According to r2SCAN meta-GGA, a (11-20)-oriented surface of intermetallic Au2Cu2Sn3Bi [P3m1] (8.6 Å thick) has a surface formation energy of 0.7 J m-2.
According to r2SCAN meta-GGA, a neutral W vacancy in C14 Be2W [P63/mmc] (36-atom cell, Be-rich) has an E_f of 3.4 eV.